We ran transition-state theory on optB88-vdW//r²SCAN+rVV10 (no better than guessing on published processes) on the initial uptake of HfCl4 after the inhibitor bis(dimethylamino)dimethylsilane (100 Pa; a layer with a one-molecule gap in each cell wherever it stays) on clean (111) surface of copper in comparison with amorphous Ta2O5 bearing 4.7 OH per square nanometer (precursor at 10 Pa) (remark: r2SCAN+rVV10 missed its lab check on sticking probabilities; first steps on ideal surfaces, not a film's selectivity; one patch of a glass that a learned potential made; the limits are for a further step that takes 1 s or no time; the slab has a lower form; this approach missed its lab check on selectivity) and found that its lower bound on the orders of magnitude by which uptake is faster on Cu(111) than on Ta2O5 at 150 °C is -7.8, its lower bound on the orders of magnitude by which uptake is faster on Cu(111) than on Ta2O5 at 250 °C is -8.7, its log10(uptake rate on Cu(111) / uptake rate on Ta2O5) at 150 °C, upper limit is 0.2 and its log10(uptake rate on Cu(111) / uptake rate on Ta2O5) at 250 °C, upper limit is 0.8.